Simulation summary

According to r2SCAN ΔSCF on r2SCAN+rVV10 geometries, a surface Mo atom (bonded to H, 2 O and 10 Mo; 1.1 Å below the adsorbate-free surface's top heavy atom) beside reacted SiH3(NMe2) (split into C2H8NSi (on Mo and O) and H (on Mo)) on Mo(110)-(2×1) with 0.5 ML of O in threefold hollow sites (coverage 0.89 per nm²) (remark: its lab check passed, but had no case like this; other products may be lower) has a Mo 3d5/2 binding energy (referenced to the Fermi level, calibrated to one measured line) of 228.32 eV, a Mo 3d5/2 binding energy shift relative to the substrate peak of 0.42 eV, an initial-state contribution to the Mo 3d5/2 core-level shift relative to the substrate peak of 0.52 eV and a final-state contribution to the Mo 3d5/2 core-level shift relative to the substrate peak of -0.10 eV.